Simulation summary

Within HSE06 on r²SCAN+rVV10 geometries, the 7-cation-layer unsupported (100) slab of polar Pmn2_1 HfO2 (bare slab, Miller indices for a 3.4 × 5.1 × 3.8 Å cell) (remark: this method missed its lab check; it may have no barrier to the lower form; only metastable; the k-mesh can miss a band edge) is found to have an ionisation energy (from the bulk band edge, mean of both faces) of 6.38 eV.

Within r²SCAN+rVV10, a vacuum-separated Hf0.5Zr0.5O2 (001) slab containing 6 cation planes and constructed from the tetragonal structure (space group P42/nmc) (indices based on a 3.6 × 3.6 × 5.2 Å unit cell, layered Hf/Zr ordering, 2 adsorbed H2O per face, 26 Å² surface cell) (remark: the same calculation in HSE06 missed its lab check; it may have no barrier to the lower form; sensitive to the arrangement of H; only metastable; the k-mesh can miss a band edge) is found to have an ionisation energy (from the bulk band edge, mean of both faces) of 6.60 eV.

Within r²SCAN+rVV10, an unsupported 6-cation-layer (001) slab cleaved from ferroelectric o-ZrO2 (Pca21) (polar axis along c, 1×2 supercell (53 Å²) with 2 OH⁻ adsorbed on the positive surface and 2 H⁺ on the negative surface, 2 Al substituting for Zr and 1 oxygen vacancy, dopants in the outermost cation layer of the positive polar surface) (remark: not checked against measurements; includes a lasting rearrangement of the host; sensitive to the arrangement of H; the k-mesh can miss a band edge) is found to have an ionisation energy (polarization's positive face) of 6.91 eV, an ionisation energy (polarization's negative face) of 5.96 eV, an electron affinity (polarization's positive face) of 2.74 eV, an electron affinity (polarization's negative face) of 1.80 eV and a calculated band gap (counting any surface states) of 4.16 eV.

Within r²SCAN+rVV10, a vacuum-separated ZrO2 (112) slab containing 6 cation planes and constructed from the tetragonal structure (space group P42/nmc) (indexing cell: 3.6 × 3.6 × 5.2 Å, adsorbates: none, symmetry: constrained) (remark: the same calculation in HSE06 missed its lab check; keeps its phase only while its symmetry is held; the k-mesh can miss a band edge) is found to have an ionisation energy (from the bulk band edge, mean of both faces) of 6.30 eV.

a free-standing brookite TiO2(100) slab with 3 cation layers (bare slab, Miller indices for a 9.2 × 5.4 × 5.1 Å cell) was studied in HSE06 on r²SCAN+rVV10 geometries (remark: this method missed its lab check; the k-mesh can miss a band edge), where its ionisation energy (from the bulk band edge, face with the higher vacuum level) equals 8.96 eV and its ionisation energy (from the bulk band edge, face with the lower vacuum level) equals 8.78 eV.

Within r²SCAN+rVV10, a freestanding (-111)-oriented monoclinic HfO2 (P21/c) thin film with a thickness of 6 cation layers (unpassivated, 44 Å² surface cell containing 2 Sc_Hf and 1 oxygen vacancy, dopants mid-slab) (remark: not checked against measurements; the k-mesh can miss a band edge) is found to have an ionisation energy (face with the higher vacuum level) of 6.85 eV, an ionisation energy (face with the lower vacuum level) of 6.71 eV, an electron affinity (face with the higher vacuum level) of 3.34 eV, an electron affinity (face with the lower vacuum level) of 3.21 eV and a calculated band gap (counting any surface states) of 3.51 eV.